Calculated properties

According to r2SCAN+SOC, Po-site Sb (Sb<sub>Po</sub>) in Ra<sub>2</sub>CuPoO<sub>6</sub> (Fm-3m) (1 in 4) has a density of electronic states g(E) within roughly 0.4 eV on either side of the Fermi level of 0.351 states/eV per atom.